[HSE06 hybrid DFT] ZrSiO4 (I41/amd), La on Zr's site next to a vacancy of O, charge 0, spin 1/2, about Cs symmetry, nucleus: O with 1 Si at 1.61 Å and 2 Zr at 2.22 to 2.26 Å, 1.61 Å from the atom with the most spin (remark: this charge is never the stable one): site-projected net spin of p character (PAW sphere) = 0.063 electrons